Calculated properties

crystal & space group & theory & calculated smallest direct gap [eV] \\
\hline
Sr$_{2}$CrF$_{8}$ & C2/m & hybrid DFT (HSE06) & 3.03 \\